| crystal | symmetry | functional | remark | magnetic moment per atom [Bohr magnetons per atom] |
|---|---|---|---|---|
| Ir3Ag7 | Cmmm | r2SCAN | - | 0.0 |
| Ti3Se4 | C2/m | r2SCAN | the magnetic order is undecided | 0.0 |
| Na2CdSnS4 | I-42m | r²SCAN+rVV10 | - | 0.0 |
| Mg6VO8 | Fm-3m | r²SCANh | - | 0.0 |